Computed values

rSCAN gives S2W (space group #164) (remark: doubtful: it includes the strain energy of another functional's geometry) an energy relative to the trigonal prismatic (2H) structure of 322.2 meV/atom.

optB88-vdW predicts that 6R-S2Ta (initial structure: R3m, variant 2) (remark: doubtful: it includes the strain energy of another functional's geometry) has an energy relative to the trigonal prismatic (2H) structure of 1.19 meV/atom.